Compound & Symmetry & Theory & net magnetization [Bohr magnetons per atom] \\
\hline
Gd3ZrO & P-4m2, tetragonal & HSE12s & 0.00 \\